DFT results

1. Cu2ZrS3, Se substitutional on S (next to 2 Cu and 2 Zr) in a sheet, on 1 of 18 sublattice sites: DFT-HSE06 ionization potential 6.0 eV
2. Cd3Se2Te (010) [Fdd2], slab thickness = 13.2 Å: DFT-PBEsol ionization potential 5.5 eV
3. Hf3S4SeTe [Cm], freestanding sheet, N = 2 layers: HSE12s ionization potential 5.6 eV
4. AuGaSe2 (101) [I-42m], slab thickness = 15.4 Å: HISS ionization potential 6.9 eV